Calculated properties

| compound | symmetry | case | method | result |
|---|---|---|---|---|
| Nb$_2$Ta$_2$CN$_3$ | P3m1 | - | r2SCAN+SOC | average DOS within approximately ±0.2 eV of the Fermi level 0.490 states/eV per atom |
| MgPt$_2$Ni | Cmmm | +6.75% shear strain between [010] and [100] | r²SCAN | average DOS within approximately ±0.2 eV of the Fermi level 0.619 states/eV per atom; avg. Fermi velocity v$_F$ 4.553 10⁵ m/s; spin polarization ratio near the Fermi energy -46.11 %; maximum spin magnetic moment on a single atom 0.889 μB; strain energy per atom 21.88 meV per atom; shear component of the stress tensor 7.263 GPa |
| HfTiO | P3m1 | on the lattice of HfZrO | r2SCAN+rVV10 | average DOS within approximately ±0.2 eV of the Fermi level 0.318 states/eV per atom; avg. Fermi velocity v$_F$ 4.702 10⁵ m/s |
| ZrPd$_2$Mg | Fm$\bar{3}$m | - | HSE12 | average DOS within approximately ±0.2 eV of the Fermi level 0.489 states/eV per atom |
| MoAl$_2$ | Pmmn | - | GGA-PBEsol | average DOS within approximately ±0.2 eV of the Fermi level 0.324 states/eV per atom; orientationally averaged unscreened plasma frequency 5.385 eV; basal-plane Drude plasma energy ħω_p 6.455 eV; ħω_p,c 1.918 eV; orientation-averaged ρλ product 13.15 10⁻¹⁶ Ω m²; (ρλ)_ab 9.303 10⁻¹⁶ Ω m² |
| Mo$_3$AlGa$_2$Sb$_3$ | Fmm2 | -2.4% biaxial strain in the (100) plane | HISS | average DOS within approximately ±0.2 eV of the Fermi level 0.045 states/eV per atom; strain energy per atom 27.71 meV per atom; mean biaxial stress (tension positive) -11.77 GPa |
| Be$_5$Sc | P6/mmm | - | LDA | average DOS within approximately ±0.2 eV of the Fermi level 0.282 states/eV per atom |
| ReMoS4 | Amm2 | - | TASK | average DOS within approximately ±0.2 eV of the Fermi level 0.509 states/eV per atom |
| Ag$_2$Sb | Fm$\bar{3}$m | on the lattice of Rh2Sb | HSE | average DOS within approximately ±0.2 eV of the Fermi level 0.244 states/eV per atom; avg. Fermi velocity v$_F$ 13.92 10⁵ m/s |
| SrHg$_2$In$_2$ | I4/mmm | - | GGA-PBEsol | average DOS within approximately ±0.2 eV of the Fermi level 0.367 states/eV per atom |
| PtRuAl$_2$ | Fm$\bar{3}$m | - | GGA-PBEsol | average DOS within approximately ±0.2 eV of the Fermi level 0.300 states/eV per atom; avg. Fermi velocity v$_F$ 4.639 10⁵ m/s; orientationally averaged unscreened plasma frequency 4.470 eV; orientation-averaged ρλ product 19.13 10⁻¹⁶ Ω m² |
| TaVTi$_4$Ga$_2$ | I4/mmm | - | r²SCAN | average DOS within approximately ±0.2 eV of the Fermi level 0.987 states/eV per atom; spin polarization ratio near the Fermi energy -15.49 %; maximum spin magnetic moment on a single atom 2.005 μB |
| L12 PdCu$_3$ | - | - | r²SCAN | average DOS within approximately ±0.2 eV of the Fermi level 0.365 states/eV per atom; avg. Fermi velocity v$_F$ 7.305 10⁵ m/s |
| NbZr4Zn3 | P4/mmm | - | GGA-PBEsol | average DOS within approximately ±0.2 eV of the Fermi level 0.751 states/eV per atom; Voigt–Reuss–Hill shear modulus 42.09 GPa; Hill-averaged Young's modulus 112.7 GPa; single-crystal elastic constant C11 150.3 GPa; single-crystal elastic constant C12 112.8 GPa; single-crystal elastic constant C13 97.87 GPa |
| Pd$_2$B | C2/m | - | GGA-PBEsol | average DOS within approximately ±0.2 eV of the Fermi level 0.356 states/eV per atom; orientationally averaged unscreened plasma frequency 5.488 eV; orientation-averaged ρλ product 10.49 10⁻¹⁶ Ω m² |
| Sr3In4 | Immm | - | optB88-vdW | average DOS within approximately ±0.2 eV of the Fermi level 0.519 states/eV per atom |